the gas-phase dissociative ionization e⁻ + ScEtCl2 → ScEtCl + Cl⁺ + 2 e⁻
functional: CCSD(T)//ωB97X-D3(BJ)
remark: not checked against measurements
thermochemical threshold Eth(0 K): 18.41 eV

gas-phase dissociative electron attachment e⁻ + TaCl4(OSiMe3) → TaCl4⁻ + OSiMe3
functional: r²SCAN-D4//ωB97X-D3(BJ)
remark: not checked against measurements; a ground state's spin is unsure
thermochemical threshold Eth(0 K): 3.15 eV